First-principles data

- amorphous oxide of In and Ga in the atomic ratio 1:1, O atom (bonded to 3 In; 3.11 Å from the defect) at an O vacancy holding one H (charge +1; as H on metal; the missing O was bonded to 2 In and 2 Ga; nearest metals Ga at 2.1 Å, In at 2.2 Å, Ga at 2.4 Å, In at 2.9 Å and In at 3.4 Å): r²SCAN (remark: not checked against measurements; a learned potential made the glass; the structure isn't a minimum in HSE06; without the cell's charged background, about 0.2 eV higher per unit of positive charge; with the core hole its sign may differ) initial-state ΔBE(O 1s) vs. the O mean in the defect-free film -0.31 eV, initial-state contribution to the O 1s binding energy shift, referenced to the same atom with no defect present -0.12 eV
- orthorhombic-phase Hf0.5Zr0.5O2 with TiN(111) top and bottom electrodes and 5.6 O atoms added per nm², Ti atom (bonded to 4 N at 2.05 to 2.13 Å and 2 O at 2.14 to 2.21 Å; bonded to the added N; in the electrode's outer plane that the polarization points towards) at N on O's site (1.5 Å outside the electrode's outer plane that the polarization points towards) in a stack: PBEsol ΔSCF on r²SCAN geometries (remark: atoms' shifts narrowly missed their lab check; one small model of the interface; the oxide has a head-to-head domain wall) Ti 2p3/2 BE (vs. E_F, calibrated to one measured line) 455.33 eV, ΔBE of Ti 2p (reference: mean line inside the electrode, defect absent) -0.26 eV, initial-state (IS) core-level shift ΔE_IS of Ti 2p, with the mean binding energy inside the electrode of the defect-free system taken as zero -0.17 eV, Ti 2p BE shift due to core-hole screening, relative to the mean line inside the electrode with the defect absent -0.09 eV